First-principles data

Crystal, Case, Method, Remark, Result
F on O's site in amorphous In-Ga oxide (In:Ga = 2:1), mean over 4 sites with 2 In + 1 Ga around the replaced O, HSE06, "a learned potential made the glass; not checked against measurements; some of its traps are shallow in r2SCAN, and may ionise in a larger cell", (+1/-1) thermodynamic transition level below the conduction band edge -1.17 eV
"F-covered monoclinic HfO2(-111), 18.3 F atoms/nm²", "reaction Hf* + F* + NH3(g) → Hf(NH2)* + HF(g) at a top Hf atom (originally bonded to already come out onto the surface, 6.3 Å from its site, and has 6 F), in a rebuilt form of the surface, 1.31 nm² cell", r2SCAN+rVV10, "not checked against measurements; the surface has many rebuilt forms, and lower ones may exist; the surface is metastable, as it has a lower form", reaction energy ΔE for taking up the ligand 0.91 eV